Simulation summary

With rev-vdW-DF2, we obtain for PbSi$_4$C$_2$Ge$_3$ in R3m (under biaxial strain of +1.2% in the (0001) plane) an electronic DOS in a window of about ±0.2 eV centered on the Fermi energy of 0.222 states/eV per atom, a ΔE vs. the undeformed cell of 2.649 meV atom⁻¹ and an average in-plane normal stress (+ tensile, − compressive) of 2.149 GPa.
With r2SCAN+D3(BJ), we obtain for Al$_3$InAs$_4$ in P2/m (under an applied pressure of 7.5 GPa) an electronic DOS in a window of about ±0.2 eV centered on the Fermi energy of 0.197 states/eV per atom.
Calculations on HfZrSi$_2$ in P2$_1$/m with DFT-LDA yield an electronic DOS in a window of about ±0.2 eV centered on the Fermi energy of 0.249 states/eV per atom.
Calculations on Fe2Co3Ni3 in P-4m2 with GGA-PBE yield an electronic DOS in a window of about ±0.2 eV centered on the Fermi energy of 0.778 states/eV per atom, a near-E$_F$ spin polarization of -57.13 % and a largest atomic spin magnetic moment of 2.759 Bohr magnetons.
Calculations on NiAs-type SnPt in P6$_3$/mmc with LAK yield an electronic DOS in a window of about ±0.2 eV centered on the Fermi energy of 0.335 states/eV per atom and an average v$_F$ of 10.86 10⁵ m/s.
With GGA-PBEsol, we obtain for CrZr$_2$Hf in Pmmm an electronic DOS in a window of about ±0.2 eV centered on the Fermi energy of 1.481 states/eV per atom, an average v$_F$ of 3.244 10⁵ m/s, a near-E$_F$ spin polarization of -17.12 % and a largest atomic spin magnetic moment of 2.238 Bohr magnetons.
With DFT-LDA, we obtain for InNi$_2$Zr$_2$ in P4/mbm an electronic DOS in a window of about ±0.2 eV centered on the Fermi energy of 0.619 states/eV per atom.
With GGA-PBE, we obtain for Si$_2$CGe in R3m (+0.5% [0001] uniaxial strain) an electronic DOS in a window of about ±0.2 eV centered on the Fermi energy of 0.224 states/eV per atom.
Calculations on CoPd3 in P4/mmm with GGA-PBEsol yield an electronic DOS in a window of about ±0.2 eV centered on the Fermi energy of 1.581 states/eV per atom, an average v$_F$ of 1.975 10⁵ m/s, a near-E$_F$ spin polarization of -58.57 % and a largest atomic spin magnetic moment of 2.062 Bohr magnetons. In experiments on CoPd3 (phase not stated), the ordered moment is 2 μB (for Co, neutron diffraction).
Calculations on Ge$_3$Sn in P-4m2 (under biaxial strain of -2% in the (100) plane) with WC yield an electronic DOS in a window of about ±0.2 eV centered on the Fermi energy of 0.063 states/eV per atom.
Calculations on AlHgO$_2$ in R-3m with DFT-LDA yield an electronic DOS in a window of about ±0.2 eV centered on the Fermi energy of 0.378 states/eV per atom and an average v$_F$ of 3.631 10⁵ m/s.
Calculations on Al$_3$CuNiPt in P3m1 (at the lattice parameters of CoNiCuAl$_3$) with GGA-PBEsol yield an electronic DOS in a window of about ±0.2 eV centered on the Fermi energy of 0.227 states/eV per atom, an isotropically averaged Drude plasma energy of 6.026 eV, a ħω_p,ab of 6.488 eV, an intraband plasma energy for polarisation parallel to the c axis of 4.976 eV, a direction-averaged ρλ of 12.38 10⁻¹⁶ Ω m² and a basal-plane ρλ of 10.72 10⁻¹⁶ Ω m².
With r²SCAN, we obtain for AlIn$_3$N$_2$As$_2$ in Cmm2 (at the lattice parameters of In$_3$AlN$_2$P$_2$) an electronic DOS in a window of about ±0.2 eV centered on the Fermi energy of 0.100 states/eV per atom.
Calculations on CoNiO2 in R-3m (+1.5% uniaxial strain along [0001]) with GGA-PBE yield an electronic DOS in a window of about ±0.2 eV centered on the Fermi energy of 0.538 states/eV per atom, an average v$_F$ of 1.591 10⁵ m/s, a near-E$_F$ spin polarization of -99.87 % and a largest atomic spin magnetic moment of 2.337 Bohr magnetons.
Calculations on hexagonal VReS2Se2 in P-6m2, #187 with revPBE yield an electronic DOS in a window of about ±0.2 eV centered on the Fermi energy of 0.737 states/eV per atom, a near-E$_F$ spin polarization of -19.10 % and a largest atomic spin magnetic moment of 0.580 Bohr magnetons.
Calculations on VInSrO$_4$ in I4mm with GGA-PBEsol yield an electronic DOS in a window of about ±0.2 eV centered on the Fermi energy of 0.263 states/eV per atom.
With GGA-PBEsol, we obtain for CuAg$_2$Sb in P3m1 (under an applied pressure of 2.5 GPa) an electronic DOS in a window of about ±0.2 eV centered on the Fermi energy of 0.347 states/eV per atom.
With rev-vdW-DF2, we obtain for TaMoTe4 in P-6m2 (-2.4% biaxial strain in the (0001) plane) an electronic DOS in a window of about ±0.2 eV centered on the Fermi energy of 0.669 states/eV per atom and an average in-plane normal stress (+ tensile, − compressive) of -3.637 GPa.
Calculations on L10 CuNi with revPBE (remark: doubtful) yield an electronic DOS in a window of about ±0.2 eV centered on the Fermi energy of 1.265 states/eV per atom.
With r²SCAN, we obtain for TiHf$_4$N$_5$ in I4/mmm (under biaxial strain of +0.5% in the (001) plane) an electronic DOS in a window of about ±0.2 eV centered on the Fermi energy of 0.341 states/eV per atom, a ΔE vs. the undeformed cell of 1.066 meV atom⁻¹ and an average in-plane normal stress (+ tensile, − compressive) of 3.180 GPa.
With DFT-LDA, we obtain for SnMnCu$_2$ in Cmcm an electronic DOS in a window of about ±0.2 eV centered on the Fermi energy of 0.483 states/eV per atom, a near-E$_F$ spin polarization of -27.03 % and a largest atomic spin magnetic moment of 3.834 Bohr magnetons. Measurements on SnMnCu2 (Heusler, Fm-3m) find an ordered moment of 4.1 μB (for Mn).
Calculations on B2 NiTi in Pm-3m with GGA-PBE yield an electronic DOS in a window of about ±0.2 eV centered on the Fermi energy of 1.404 states/eV per atom and an average v$_F$ of 3.358 10⁵ m/s.
With DFT-LDA, we obtain for SbNbTe$_4$ in Cmmm an electronic DOS in a window of about ±0.2 eV centered on the Fermi energy of 0.481 states/eV per atom.
Calculations on Zn$_3$Zr in Fm-3m with DFT-LDA yield an electronic DOS in a window of about ±0.2 eV centered on the Fermi energy of 0.334 states/eV per atom and an average v$_F$ of 5.059 10⁵ m/s.